Calculated properties

formula & space group & system & functional & remark & result \\
\hline
Cd$_3$Hg$_2$S$_3$Se$_2$ & C2 & (100) facet, 18.8 Å film & HSEsol & - & calculated band gap 1.36 eV \\
D019 Ti3In & P63/mmc & W substituting for Ti, 1 in 18 & r2SCAN+SOC & - & density of states within about 0.4 eV of the Fermi level 1.100 states/eV per atom \\
KNa2Sb & Fm-3m & (110) surface, 8.2 Å film & HISS & doubtful: it includes the strain energy of another functional's geometry & surface energy 0.42 J/m² \\
Te3As4 & C2/m & - & v2-sregTM & - & density of states within about 0.4 eV of the Fermi level 0.201 states/eV per atom \\
beta-Y2Si2O7 & C2/m & Pb substituting for Si, 1 in 6 & vdW-DF3-opt2 & - & substitution energy 7.80 eV \\
Ti$_5$C$_4$O & R-3m & neutral vacancy on the C sublattice (VC) (site 2 of 2), 40-atom cell, from the pure elements & LDA & doubtful: it includes the strain energy of another functional's geometry & formation energy 0.81 eV \\
CuAg$_3$Cd$_2$Ge$_2$Se$_4$Te$_4$ & P1 & - & PBEsol & - & volume 27.4 Å³ per atom \\
Al$_4$N$_2$PAs & P3m1 & neutral vacancy on the N sublattice (VN) (site 2 of 2), 32-atom cell, from the pure elements & PBEsol & - & formation energy 3.33 eV \\